First-principles data

r²SCAN+SOC run on InTe₂ (P-3m1, no. 164), +0.5% biaxial strain in the (10-10) plane finished: DOS near E_F (about ±0.2 eV) = 0.555 states/eV per atom, mean Fermi speed = 6.837 10⁵ m/s
PBEsol run on ScVFe₂C (P4/mmm, no. 123) (remark: doubtful) finished: DOS near E_F (about ±0.2 eV) = 1.310 states/eV per atom
r²SCAN run on ScPt₅Sb (P4/mmm, no. 123), at 3 GPa finished: DOS near E_F (about ±0.2 eV) = 0.148 states/eV per atom
r²SCAN run on Hf3SiC (Cmcm), -2.4% biaxial strain in the (001) plane, other dimensions held finished: DOS near E_F (about ±0.2 eV) = 0.475 states/eV per atom, strain energy = 25.00 meV/atom, average in-plane stress (σ_xx + σ_yy)/2 (tensile > 0) = -10.74 GPa
HSE06 run on NbIr (P4/mmm), +2% uniaxial strain along [001] finished: DOS near E_F (about ±0.2 eV) = 0.601 states/eV per atom, mean Fermi speed = 8.699 10⁵ m/s, σ_uniaxial (tensile > 0) = 7.665 GPa
HSE06 run on CuCo5 (Cmmm), +1.5% biaxial strain in the (100) plane (remark: doubtful: the cells may be in different spin or electronic states, so their differences needn't come from the stated change) finished: DOS near E_F (about ±0.2 eV) = 0.320 states/eV per atom, spin polarization P close to the Fermi level = -38.45 %, maximum atom-resolved spin moment = 2.106 μ_B
r²SCAN run on TiNbO₄ (I-4m2, no. 119) finished: DOS near E_F (about ±0.2 eV) = 0.429 states/eV per atom, spin polarization P close to the Fermi level = 76.05 %, maximum atom-resolved spin moment = 0.498 μ_B
PBEsol run on VNi₆Si (P4/mmm, no. 123), -0.8% uniaxial strain along [100] finished: DOS near E_F (about ±0.2 eV) = 0.766 states/eV per atom, strain energy = 0.463 meV/atom, σ_uniaxial (tensile > 0) = -1.653 GPa